Calculated properties

TASK predicts that an O vacancy with added 2 F near the interface of amorphous HfO2 on amorphous InGa3Zn2O8 (2.0 Å into the amorphous HfO2 from interface 1) (remark: one site in one model; the glass itself may hold the carrier; includes a wider rearrangement of the stack; the same calculation in HSE06 missed its lab check) has an ε(+2/0) − E_VBM, a-InGa3Zn2O8 of 0.61 eV. TASK gives Ge on Ga's site with added H near the interface of amorphous Al2O3 on amorphous InGa3Zn2O8 (2.1 Å into the amorphous InGa3Zn2O8 from interface 1) (remark: one site in one model; a metastable level in HSE06; includes a wider rearrangement of the stack; the same calculation in HSE06 missed its lab check) an ε(+1/0) − E_VBM, a-InGa3Zn2O8 of 1.38 eV.